First-principles data

1. CuSe (copper(II) selenide), ultrathin sheet: SevenNet-l3i5 (machine-learned potential) lowest optical-branch frequency at the BZ center (negative for an imaginary mode) 70.46 cm^-1